{"formula": "OsRb2Br6", "sg": "Fm-3m", "xc": "LDA", "average volume per atom [Å³ per atom]": 28}